DFT results

Within r2SCAN+rVV10, CsCu3O2 (P-3m1) is found to have a calculated bandgap energy of 1.74 eV. Within HSE, CaHf3S6F2 (R-3m) is found to have a calculated bandgap energy of 2.03 eV. Within r²SCAN, LiGd2RuO6 (P2_1/c) is found to have a calculated bandgap energy of 1.29 eV. Within r²SCAN, Nb2VN5 (C2/m) is found to have a calculated bandgap energy of 0.00 eV.